In experiments on Si3N4 (amorphous), the band gap is 5.0 eV (approximate value). Calculations on beta-Si3N4 (P63/m, No. 176) with an optimally tuned hybrid yield a calculated band gap of 6.78 eV.
With r²SCAN+DMFT at 600 K, paramagnetic, with an assumed rate for phonons, we obtain for RuCaO4 (P-1, No. 2) (double counting: following, bands: r2scan, kelvin: 600) a resistivity at 600 K by DMFT of 1426 μΩ cm and a Seebeck coefficient at 600 K by DMFT of -15.4 μV/K.
With DFT-r2SCAN, we obtain for Tm3B5O12 (Pmna) a volume of 9.0 Å³/atom.
With strained cells' stresses (r²SCAN+rVV10), we obtain for BiGa2S4 (P4/nnc) (temperature: 600, bands: hse06, carriers: electrons, doping: 19) a longitudinal modulus, as AMSET was given it of 58 GPa.
With DFT-r2SCAN, we obtain for the WSi(201) surface (P213, No. 198) a work function of 4.58 eV.
With DFT-r2SCAN, we obtain for ZnPd3 (P4/mmm, No. 123) a shear modulus of 54 GPa and a Young's modulus of 146 GPa.
With DFT-r2SCAN, we obtain for Pd3Mg2Sc3 (P4/mmm, No. 123) a shear modulus of 28 GPa and a Young's modulus of 75 GPa.
Calculations on Pd6Ca2P3 (P-62m, No. 189) with DFT-r2SCAN yield a resistivity at 300 K of a square wire 8 nm wide in r2SCAN, with any correction for spin-orbit coupling of 35.6 μΩ cm, a Drude lifetime of the electrons at 300 K in r2SCAN, with any correction for spin-orbit coupling of 21.0 fs, a phonon-limited resistivity at 77 K by Ziman's formula of 4.30 μΩ cm, a plasma energy in r2SCAN, with any correction for spin-orbit coupling of 2.97 eV, a rise of the phonon-limited resistivity with temperature at 300 K in r2SCAN, with any correction for spin-orbit coupling of 0.367 % per K and a ratio of the highest to the lowest resistivity by direction in r2SCAN, with any correction for spin-orbit coupling of 1.69.